First-principles data

Calculations on Al₂NiPt₂Ru₃ (P4/mmm, #123) with PBEsol+DMFT yield a largest persistent d-electron local moment in the paramagnet of 0.202 μB, a maximum instantaneous local moment of a d shell of 1.619 μB and a quasiparticle mass renormalisation of 1.183.
Calculations on Fe₄IrRhSi₂ (P4̄m2, #115) with PBEsol+DMFT yield a largest persistent d-electron local moment in the paramagnet of 2.558 μB and a maximum instantaneous local moment of a d shell of 2.761 μB.
Calculations on C₁₆H₂₈CuN₂O₂ (C2/c, #15) ((100) biaxial strain, ε = -2.25%) with PBEsol+DMFT yield a largest persistent d-electron local moment in the paramagnet of 0.813 μB and a maximum instantaneous local moment of a d shell of 0.924 μB.
With PBEsol+DMFT, we obtain for C₂Mo₄PSi (P6̄m2, #187) a largest persistent d-electron local moment in the paramagnet of 0.102 μB, a maximum instantaneous local moment of a d shell of 1.749 μB and a quasiparticle mass renormalisation of 1.118.
With PBEsol+DMFT, we obtain for C₁₂H₁₂Br₄CuN₂ (P1̄, #2) (at a pressure of 4 GPa) a largest persistent d-electron local moment in the paramagnet of 0.185 μB and a maximum instantaneous local moment of a d shell of 0.544 μB.
Calculations on WFeRu6 (P4/mmm) with PBEsol+DMFT (remark: not the ground state) yield a largest persistent d-electron local moment in the paramagnet of 1.168 μB, a maximum instantaneous local moment of a d shell of 2.158 μB and a quasiparticle mass renormalisation of 1.617.
With PBEsol+DMFT, we obtain for MnS₆Y₂Zr (R3, #146) (biaxially strained by +1.6% in the (101̄0) plane, cell otherwise fixed) a largest persistent d-electron local moment in the paramagnet of 4.787 μB and a maximum instantaneous local moment of a d shell of 4.809 μB.
Calculations on Nb₄W₅ (I4/mmm, #139) (+3.6% axial strain in the [110] direction) with PBEsol+DMFT yield a largest persistent d-electron local moment in the paramagnet of 0.066 μB, a maximum instantaneous local moment of a d shell of 1.715 μB and a quasiparticle mass renormalisation of 1.043.
With PBEsol+DMFT, we obtain for F₅MgV (C2/c, #15) a largest persistent d-electron local moment in the paramagnet of 1.963 μB and a maximum instantaneous local moment of a d shell of 2.068 μB.
With PBEsol+DMFT, we obtain for Co₂MgZr (Fm3̄m, #225) a largest persistent d-electron local moment in the paramagnet of 0.134 μB, a maximum instantaneous local moment of a d shell of 1.391 μB and a quasiparticle mass renormalisation of 1.394.
With PBEsol+DMFT, we obtain for CoInNiSb (Pmma, #51) ((100) biaxial strain, ε = -3%) a largest persistent d-electron local moment in the paramagnet of 0.345 μB, a maximum instantaneous local moment of a d shell of 1.397 μB and a quasiparticle mass renormalisation of 1.519.
Calculations on Ba₂O₆RuZn (I4/mmm, #139) (fixed Sr₂RuZnO₆ cell) with PBEsol+DMFT yield a largest persistent d-electron local moment in the paramagnet of 1.318 μB, a maximum instantaneous local moment of a d shell of 2.041 μB and a quasiparticle mass renormalisation of 2.083.
With PBEsol+DMFT, we obtain for Ca₂ClCrO₃ (P4/nmm, #129) a largest persistent d-electron local moment in the paramagnet of 2.863 μB and a maximum instantaneous local moment of a d shell of 3.014 μB.
Calculations on Au₃C₆CoN₆ (P3̄1m, #162) with PBEsol+DMFT yield a largest persistent d-electron local moment in the paramagnet of 0.048 μB and a maximum instantaneous local moment of a d shell of 1.261 μB.
With PBEsol+DMFT, we obtain for B₃Ti₂Zr₂ (C2/m, #12) a largest persistent d-electron local moment in the paramagnet of 0.160 μB, a maximum instantaneous local moment of a d shell of 1.547 μB and a quasiparticle mass renormalisation of 1.087.
Calculations on Co₂NiPt₂ (Imm2, #44) ((001) biaxial strain, ε = -1.5%) with PBEsol+DMFT yield a largest persistent d-electron local moment in the paramagnet of 1.158 μB, a maximum instantaneous local moment of a d shell of 1.740 μB and a quasiparticle mass renormalisation of 2.496.
With PBEsol+DMFT, we obtain for pyrite PdSe₂ (at a pressure of 4 GPa) a largest persistent d-electron local moment in the paramagnet of 0.087 μB, a maximum instantaneous local moment of a d shell of 0.891 μB and a quasiparticle mass renormalisation of 1.093.
With PBEsol+DMFT, we obtain for Al₁₀Cu₂MoW₃ (P4/mmm, #123) ((001) biaxial strain, ε = +1%) a largest persistent d-electron local moment in the paramagnet of 0.113 μB, a maximum instantaneous local moment of a d shell of 1.688 μB and a quasiparticle mass renormalisation of 1.027.
Calculations on CoH₆NaRb₂ (P3̄m1, #164) with PBEsol+DMFT yield a largest persistent d-electron local moment in the paramagnet of 0.000 μB and a maximum instantaneous local moment of a d shell of 1.179 μB.
Calculations on CuMoP₂Se₆ (C2/c, #15) with PBEsol+DMFT yield a largest persistent d-electron local moment in the paramagnet of 2.699 μB and a maximum instantaneous local moment of a d shell of 2.971 μB.
Calculations on Mg₄MnSTe₄ (I4̄, #82) with PBEsol+DMFT yield a largest persistent d-electron local moment in the paramagnet of 4.821 μB and a maximum instantaneous local moment of a d shell of 4.840 μB.
Calculations on NbTiZn₄ (F4̄3m, #216) with PBEsol+DMFT yield a largest persistent d-electron local moment in the paramagnet of 0.445 μB, a maximum instantaneous local moment of a d shell of 1.857 μB and a quasiparticle mass renormalisation of 1.291.
With PBEsol+DMFT, we obtain for CuLa₂NiSi₄ (Amm2, #38) (biaxially strained by +2.4% in the (001) plane, cell otherwise fixed) a largest persistent d-electron local moment in the paramagnet of 0.035 μB, a maximum instantaneous local moment of a d shell of 0.988 μB and a quasiparticle mass renormalisation of 1.051.
With PBEsol+DMFT, we obtain for AsCo₂PdTe (P2₁/m, #11) a largest persistent d-electron local moment in the paramagnet of 0.144 μB, a maximum instantaneous local moment of a d shell of 1.418 μB and a quasiparticle mass renormalisation of 1.339.
With PBEsol+DMFT, we obtain for Cd₅FeY (P4/mmm, #123) ((110) biaxial strain, ε = -1.6%) (remark: not the ground state) a largest persistent d-electron local moment in the paramagnet of 2.163 μB and a maximum instantaneous local moment of a d shell of 2.390 μB.
With PBEsol+DMFT, we obtain for Fe5Pt6Pd (Cmmm) a largest persistent d-electron local moment in the paramagnet of 2.829 μB and a maximum instantaneous local moment of a d shell of 2.981 μB.
With PBEsol+DMFT, we obtain for Al₂CuO₄ (Fd3̄m, #227) (+1% [111] uniaxial strain, lateral dimensions fixed) a largest persistent d-electron local moment in the paramagnet of 0.947 μB and a maximum instantaneous local moment of a d shell of 0.975 μB.
With PBEsol+DMFT, we obtain for Ti6In2O (Fm-3m) a largest persistent d-electron local moment in the paramagnet of 0.200 μB and a maximum instantaneous local moment of a d shell of 1.667 μB.
Calculations on VPt7 (Fm-3m) (at 4 GPa) with PBEsol+DMFT yield a largest persistent d-electron local moment in the paramagnet of 1.278 μB, a maximum instantaneous local moment of a d shell of 2.218 μB and a quasiparticle mass renormalisation of 1.405.
Calculations on As₂BiNi₂Sb (P2₁, #4) with PBEsol+DMFT yield a largest persistent d-electron local moment in the paramagnet of 0.029 μB, a maximum instantaneous local moment of a d shell of 1.011 μB and a quasiparticle mass renormalisation of 1.098.
With PBEsol+DMFT, we obtain for OsPd₆Zn (P4/mmm, #123) a largest persistent d-electron local moment in the paramagnet of 0.042 μB, a maximum instantaneous local moment of a d shell of 0.774 μB and a quasiparticle mass renormalisation of 1.035.
Calculations on H₂O₅V₂ (C2/m, #12) ((001) biaxial strain, ε = +2.4%) with PBEsol+DMFT yield a largest persistent d-electron local moment in the paramagnet of 0.952 μB, a maximum instantaneous local moment of a d shell of 1.562 μB and a quasiparticle mass renormalisation of 5.582.